Calculated properties

Crystal, Functional, Remark, Calculated insulator gap [eV]
a-Hf0.9Si0.1O2/Si3Ge heterojunction, dielectric-dependent PBE0, a learned potential made the glass; this method failed its lab check, 6.480
a-SnTiO4/4H-SiC heterojunction, dielectric-dependent PBE0, a learned potential made the glass, 4.482
a-Al2Ca2O5/GaN heterojunction, dielectric-dependent PBE0, a learned potential made the glass, 6.350
a-Si0.7Y0.3O1.85/InAlAs2 heterojunction, dielectric-dependent PBE0, a learned potential made the glass; this method failed its lab check, 7.811
a-Be0.9Ge0.1O1.1/4H-SiC heterojunction, dielectric-dependent PBE0, a learned potential made the glass, 7.397
a-CaSnO3/4H-SiC heterojunction, dielectric-dependent PBE0, a learned potential made the glass, 4.168
a-Al0.9Ta0.1O1.16N0.29/1L WS2 heterojunction, dielectric-dependent PBE0, a learned potential made the glass; this method failed its lab check, 5.852
a-Sc0.9Si0.1O1.55/SiGe3 heterojunction, dielectric-dependent PBE0, a learned potential made the glass; this method failed its lab check, 6.165
a-Ge0.7Si0.3O2/GaN heterojunction, dielectric-dependent PBE0, a learned potential made the glass, 7.447
a-Sc0.8Tm0.2O1.09N0.27/GaN heterojunction, dielectric-dependent PBE0, a learned potential made the glass; 4f levels left out, 4.238
a-Mg0.6La0.4O1.2/1L MoS2 heterojunction, dielectric-dependent PBE0, a learned potential made the glass; this method failed its lab check, 5.393
a-Dy0.8Hf0.2O1.6/1L WSe2 heterojunction, dielectric-dependent PBE0, a learned potential made the glass; this method failed its lab check; 4f levels left out, 5.514
a-Sn0.7La0.3O1.85/InAs heterojunction, dielectric-dependent PBE0, a learned potential made the glass; this method failed its lab check, 3.846
amorphous ZrO2 on SiGe3, dielectric-dependent PBE0, a learned potential made the glass; this method failed its lab check, 5.448
a-Si0.8Hf0.2O2/SiGe heterojunction, dielectric-dependent PBE0, a learned potential made the glass; this method failed its lab check, 8.956
a-Sc0.9Lu0.1O1.5/1L WS2 heterojunction, dielectric-dependent PBE0, a learned potential made the glass; this method failed its lab check, 5.892
a-La0.7Ga0.3O1.5/4H-SiC heterojunction, dielectric-dependent PBE0, a learned potential made the glass, 5.305
amorphous Al0.8Si0.2O1.6 on InGaAs2, dielectric-dependent PBE0, a learned potential made the glass; this method failed its lab check, 7.533
amorphous Al0.5Mg0.5O1.07N0.12 on 4H-SiC, dielectric-dependent PBE0, a learned potential made the glass, 5.487
amorphous Mg0.6Ga0.4O1.2 on monolayer WSe2, dielectric-dependent PBE0, a learned potential made the glass; this method failed its lab check, 5.315
a-Ga0.9Ti0.1O1.55/4H-SiC heterojunction, dielectric-dependent PBE0, a learned potential made the glass, 4.838
amorphous Mg0.9Sc0.1O1.05 on 4H-SiC, dielectric-dependent PBE0, a learned potential made the glass, 5.623
a-Hf0.9B0.1O1.42N0.35/Si heterojunction, dielectric-dependent PBE0, a learned potential made the glass; this method failed its lab check, 4.796
a-Lu2O3/1L WSe2 heterojunction, dielectric-dependent PBE0, a learned potential made the glass; this method failed its lab check, 5.494